{"compound": "GaAl3P4", "space_group": "P-43m", "system": "Er on Ga's site, an ordered alloy, with the pure elements as reservoirs", "method": "r2SCAN with HSE06 band edges", "remark": "the guest's 4f shell is frozen; not checked against measurements", "formation energy with Fermi level in mid gap [eV]": -0.50, "most stable charge with Fermi level in mid gap [e]": 0.00}
{"compound": "Ga3AlP4", "space_group": "P-43m", "system": "Co on Al's site, an ordered alloy, with the pure elements as reservoirs", "method": "rev-vdW-DF2 with HSE06 band edges", "remark": "not checked against measurements", "formation energy with Fermi level in mid gap [eV]": 1.90, "most stable charge with Fermi level in mid gap [e]": -1}
{"compound": "MgZnO2", "space_group": "Pmc21", "system": "Cl on O's site, an ordered alloy, on the 2a site with 2 Mg + 2 Zn neighbours at a mean 1.98 Å, with the pure elements as reservoirs", "method": "r2SCAN with HSE06 band edges", "remark": "not converged with the cell's size; not checked against measurements", "formation energy with Fermi level in mid gap [eV]": 1.10, "most stable charge with Fermi level in mid gap [e]": 1}
{"compound": "α-TeO2", "system": "Cd_{Te} defect, using elemental reference phases for the atomic chemical potentials", "method": "rev-vdW-DF2 with HSE06 band edges", "remark": "not checked against measurements", "formation energy with Fermi level in mid gap [eV]": 0.23, "most stable charge with Fermi level in mid gap [e]": -2}
{"compound": "GaP", "system": "Ca_{Ga} defect, using elemental reference phases for the atomic chemical potentials", "method": "DFT-HSE06", "remark": "not checked against measurements", "formation energy with Fermi level in mid gap [eV]": 0.86, "most stable charge with Fermi level in mid gap [e]": -1, "formation energy with Fermi level at valence band top (charge +1) [eV]": 1.52, "formation energy with Fermi level at valence band top (charge 0) [eV]": 1.64, "formation energy with Fermi level at valence band top (charge -1) [eV]": 1.99}
{"compound": "MgZn3Se4", "space_group": "P-43m", "system": "Rh_{Mg} defect, atomically ordered alloy, each species in equilibrium with its pure elemental phase", "method": "rev-vdW-DF2 with HSE06 band edges", "remark": "not checked against measurements", "formation energy with Fermi level in mid gap [eV]": 3.82, "most stable charge with Fermi level in mid gap [e]": 0.00}
{"compound": "cubic La2O3", "space_group": "Ia-3", "system": "C on La's site, on the 24d site with 6 O neighbours at a mean 2.45 Å, with the pure elements as reservoirs", "method": "DFT-HSE06", "remark": "a lower state may be missing; a hybrid suits this metal reservoir poorly; not checked against measurements", "formation energy with Fermi level in mid gap [eV]": 6.90, "most stable charge with Fermi level in mid gap [e]": 1, "formation energy with Fermi level at valence band top (charge +1) [eV]": 4.43, "formation energy with Fermi level at valence band top (charge -1) [eV]": 11.54}
{"compound": "rhombohedral BaTiO3", "space_group": "R3m", "system": "Be on Ti's site, with the pure elements as reservoirs", "method": "rev-vdW-DF2 with HSE06 band edges", "remark": "not checked against measurements", "formation energy with Fermi level in mid gap [eV]": 4.92, "most stable charge with Fermi level in mid gap [e]": -2}
{"compound": "Aurivillius-phase SrBi2Ta2O9", "space_group": "Cmc21", "system": "C_{Ta} defect, using elemental reference phases for the atomic chemical potentials", "method": "r2SCAN with HSE06 band edges", "remark": "not checked against measurements", "formation energy with Fermi level in mid gap [eV]": 8.32, "most stable charge with Fermi level in mid gap [e]": -1}
{"compound": "GaAlSb2", "space_group": "P-4m2", "system": "B_{Sb} defect, atomically ordered alloy, each species in equilibrium with its pure elemental phase", "method": "r2SCAN+rVV10 with HSE06 band edges", "remark": "not checked against measurements", "formation energy with Fermi level in mid gap [eV]": 2.17, "most stable charge with Fermi level in mid gap [e]": -2}
{"compound": "rhombohedral LaAlO3", "space_group": "R-3c", "system": "Rh_{La} defect, using elemental reference phases for the atomic chemical potentials", "method": "r2SCAN with HSE06 band edges", "remark": "not checked against measurements", "formation energy with Fermi level in mid gap [eV]": 9.92, "most stable charge with Fermi level in mid gap [e]": -1}
{"compound": "GeAsSe", "space_group": "Pnna", "system": "K_{i} defect, using elemental reference phases for the atomic chemical potentials", "method": "rev-vdW-DF2 with HSE06 band edges", "remark": "a lower state may be missing; not converged with the cell's size; not checked against measurements", "formation energy with Fermi level in mid gap [eV]": -0.97, "most stable charge with Fermi level in mid gap [e]": 1}
{"compound": "orthorhombic Sb2Se3", "space_group": "Pnma", "system": "interstitial Cu, with the pure elements as reservoirs", "method": "r2SCAN+rVV10 with HSE06 band edges", "remark": "a lower state may be missing; not checked against measurements", "formation energy with Fermi level in mid gap [eV]": 0.18, "most stable charge with Fermi level in mid gap [e]": 1}
{"compound": "corundum-type Ga2O3", "system": "Re_{Ga} defect, using elemental reference phases for the atomic chemical potentials", "method": "rev-vdW-DF2 with HSE06 band edges", "remark": "not checked against measurements", "formation energy with Fermi level in mid gap [eV]": 1.99, "most stable charge with Fermi level in mid gap [e]": 2}
{"compound": "B1 PbSe", "system": "Y_{Pb} defect, using elemental reference phases for the atomic chemical potentials", "method": "rev-vdW-DF2 with HSE06 band edges", "remark": "not checked against measurements", "formation energy with Fermi level in mid gap [eV]": -3.42, "most stable charge with Fermi level in mid gap [e]": 1}
{"compound": "zinc-blende ZnS", "space_group": "F-43m", "system": "interstitial W, with the pure elements as reservoirs", "method": "DFT-HSE06", "remark": "a lower state may be missing; a hybrid suits this metal reservoir poorly; not checked against measurements", "formation energy with Fermi level in mid gap [eV]": 5.72, "most stable charge with Fermi level in mid gap [e]": 2, "formation energy with Fermi level at valence band top (charge +3) [eV]": 1.29, "formation energy with Fermi level at valence band top (charge +2) [eV]": 2.34, "formation energy with Fermi level at valence band top (charge +1) [eV]": 4.24, "formation energy with Fermi level at valence band top (charge 0) [eV]": 6.97}
{"compound": "HfZrO4", "space_group": "Cmmm", "system": "Mn on Zr's site, with the pure elements as reservoirs", "method": "r2SCAN with HSE06 band edges", "remark": "not checked against measurements", "formation energy with Fermi level in mid gap [eV]": 5.58, "most stable charge with Fermi level in mid gap [e]": -1}
{"compound": "Al4Sb3As", "space_group": "P-43m", "system": "Bi on Sb's site, an ordered alloy, with the pure elements as reservoirs", "method": "DFT-HSE06", "remark": "not checked against measurements", "formation energy with Fermi level in mid gap [eV]": 0.59, "most stable charge with Fermi level in mid gap [e]": 0.00, "formation energy with Fermi level at valence band top (charge 0) [eV]": 0.59}
{"compound": "Ga7AlAs8", "space_group": "F-43m", "system": "Te_{As} defect, ordered alloy, 16e Wyckoff site, 4-fold Ga coordination, average bond length 2.46 Å, chemical potentials of the pure elements", "method": "r2SCAN with HSE06 band edges", "remark": "not checked against measurements", "formation energy with Fermi level in mid gap [eV]": 0.46, "most stable charge with Fermi level in mid gap [e]": 1}
{"compound": "2H-MoSe2", "system": "Ir_{Mo} defect, using elemental reference phases for the atomic chemical potentials", "method": "DFT-HSE06", "remark": "a lower state may be missing; a hybrid suits this metal reservoir poorly; not checked against measurements", "formation energy with Fermi level in mid gap [eV]": 3.15, "most stable charge with Fermi level in mid gap [e]": 0.00, "formation energy with Fermi level at valence band top (charge 0) [eV]": 3.15, "formation energy with Fermi level at valence band top (charge -1) [eV]": 4.29}
{"compound": "AlSb", "system": "Br_{Sb} defect, using elemental reference phases for the atomic chemical potentials", "method": "DFT-HSE06", "remark": "not checked against measurements", "formation energy with Fermi level in mid gap [eV]": 1.57, "most stable charge with Fermi level in mid gap [e]": 2, "formation energy with Fermi level at valence band top (charge +2) [eV]": -0.19, "formation energy with Fermi level at valence band top (charge 0) [eV]": 1.64}
{"compound": "zinc-blende GaSb", "space_group": "F-43m", "system": "Rh on Ga's site, with the pure elements as reservoirs", "method": "r2SCAN+rVV10 with HSE06 band edges", "remark": "an unsure finite-size correction; a lower state may be missing; not checked against measurements", "formation energy with Fermi level in mid gap [eV]": 1.29, "most stable charge with Fermi level in mid gap [e]": 0.00}
{"compound": "cubic SrTiO3", "space_group": "Pm-3m", "system": "Au on Sr's site, with the pure elements as reservoirs", "method": "DFT-HSE06", "remark": "not checked against measurements", "formation energy with Fermi level in mid gap [eV]": 8.43, "most stable charge with Fermi level in mid gap [e]": 1, "formation energy with Fermi level at valence band top (charge +1) [eV]": 6.77, "formation energy with Fermi level at valence band top (charge -1) [eV]": 10.30}
{"compound": "Mg3CdTe4", "space_group": "P-43m", "system": "Sb_{Mg} defect, atomically ordered alloy, each species in equilibrium with its pure elemental phase", "method": "rev-vdW-DF2 with HSE06 band edges", "remark": "not checked against measurements", "formation energy with Fermi level in mid gap [eV]": 2.84, "most stable charge with Fermi level in mid gap [e]": 1}
{"compound": "InAl7N8", "space_group": "Cm", "system": "O_{i} defect, atomically ordered alloy, each species in equilibrium with its pure elemental phase", "method": "DFT-HSE06", "remark": "a lower state may be missing; not checked against measurements", "formation energy with Fermi level in mid gap [eV]": 0.55, "formation energy with Fermi level at valence band top (charge 0) [eV]": 0.55}
{"compound": "InAl3P4", "space_group": "P-43m", "system": "Fe_{i} defect, atomically ordered alloy, each species in equilibrium with its pure elemental phase", "method": "rev-vdW-DF2 with HSE06 band edges", "remark": "a lower state may be missing; not checked against measurements", "formation energy with Fermi level in mid gap [eV]": 2.15, "most stable charge with Fermi level in mid gap [e]": 1}
{"compound": "Ge4SeS3", "space_group": "P-1", "system": "Be_{Ge} defect, ordered alloy phase, 2i site with 3 S in the first coordination shell, ⟨d⟩ = 2.44 Å, atoms exchanged with pure-element reservoirs", "method": "rev-vdW-DF2 with HSE06 band edges", "remark": "a lower state may be missing; not checked against measurements", "formation energy with Fermi level in mid gap [eV]": -0.64, "most stable charge with Fermi level in mid gap [e]": 0.00}
{"compound": "Al8SbAs7", "space_group": "F-43m", "system": "Sn_{As} defect, ordered alloy, 24g site, 4 Al nearest neighbours at a mean 2.47 Å, elemental reservoirs", "method": "DFT-HSE06", "remark": "not checked against measurements", "formation energy with Fermi level in mid gap [eV]": 2.50, "most stable charge with Fermi level in mid gap [e]": -1, "formation energy with Fermi level at valence band top (charge +1) [eV]": 2.30, "formation energy with Fermi level at valence band top (charge 0) [eV]": 2.58, "formation energy with Fermi level at valence band top (charge -1) [eV]": 3.33}
{"compound": "rutile GeO2", "space_group": "P42/mnm", "system": "K_{i} defect, using elemental reference phases for the atomic chemical potentials", "method": "r2SCAN with HSE06 band edges", "remark": "a lower state may be missing; not checked against measurements", "formation energy with Fermi level in mid gap [eV]": 6.39, "most stable charge with Fermi level in mid gap [e]": 1}
{"compound": "rhombohedral Bi2Te3", "space_group": "R-3m", "system": "Ge on Bi's site, with the pure elements as reservoirs", "method": "r2SCAN+rVV10 with HSE06 band edges", "remark": "not checked against measurements", "formation energy with Fermi level in mid gap [eV]": 0.67, "most stable charge with Fermi level in mid gap [e]": -1}
{"compound": "tetragonal PbTiO3", "space_group": "P4mm", "system": "Sr_{Pb} defect, using elemental reference phases for the atomic chemical potentials", "method": "rev-vdW-DF2 with HSE06 band edges", "remark": "not checked against measurements", "formation energy with Fermi level in mid gap [eV]": -4.29, "most stable charge with Fermi level in mid gap [e]": 0.00}
{"compound": "3R-MoS2", "space_group": "R3m", "system": "Mg_{i} defect, using elemental reference phases for the atomic chemical potentials", "method": "DFT-HSE06", "remark": "a lower state may be missing; not checked against measurements", "formation energy with Fermi level in mid gap [eV]": -0.14}